Calculated properties

crystal; symmetry; case; method; remark; result
Mg2Hg3Zn2Se7; R3m; -; HSE06; -; enthalpy of formation -0.76 eV per atom
Sc2IrNi2Pt; P-1; -; BEEF-vdW; doubtful: it includes the strain energy of another functional's geometry; E − E(C2/m ordering) 0.023 meV/atom
BaIrPtO6; P312; -0.5% (0001) biaxial strain; MACE-MPA-0 (machine-learned potential); -; atomic volume 15.9 Å³/atom
In6PSb5; Pmmm; -; PBEsol; -; enthalpy of formation 0.10 eV per atom